According to DFT-PBEsol, CeRuPO (space group P4/nmm) (at 20 GPa) (remark: doubtful: the average over energy may be far from the value at the Fermi level itself, and can even change the other way) has a density of states within about 0.2 eV of the Fermi energy of 0.904 states/eV per atom and a spin polarisation near the Fermi level of 18.37 %.
According to DFT-PBE, monoclinic Sn3Te2 (space group P2_1/m) has a density of states within about 0.2 eV of the Fermi energy of 0.348 states/eV per atom.
At the PW91 level, α-gallium (uniaxial strain ε = -2% along [010]) shows a density of states within about 0.2 eV of the Fermi energy of 0.235 states/eV per atom and a ⟨v_F⟩ of 7.702 10⁵ m/s.
According to DFT-PBE, orthorhombic RuCoCuAl3 (space group Amm2) (uniaxial strain ε = +2.4% along [100]) has a density of states within about 0.2 eV of the Fermi energy of 0.455 states/eV per atom, a spin polarisation near the Fermi level of -13.90 %, a highest spin moment of any atom of 0.511 μ_B, a strain energy E_s of 3.113 meV per atom and an applied uniaxial stress (σ > 0 for tension) of 3.356 GPa.
At the DFT-PBEsol level, WMoN2 (space group P-3m1) shows a density of states within about 0.2 eV of the Fermi energy of 0.433 states/eV per atom and a ⟨v_F⟩ of 7.434 10⁵ m/s.
According to DFT (r2SCAN), trigonal Ga2AlPSb2 (space group P3m1) ((0001) biaxial strain, ε = +0.75%) has a density of states within about 0.2 eV of the Fermi energy of 0.031 states/eV per atom, a strain energy E_s of 1.148 meV per atom and a ⟨σ_∥⟩ (tension positive) of 0.969 GPa.
According to DFT (LDA), Ca2TiNbO6 (space group P4/mmm) (remark: doubtful) has a density of states within about 0.2 eV of the Fermi energy of 0.194 states/eV per atom.
At the DFT-PBEsol level, InTaO2 (space group R-3m) shows a density of states within about 0.2 eV of the Fermi energy of 0.436 states/eV per atom and a ⟨v_F⟩ of 6.124 10⁵ m/s.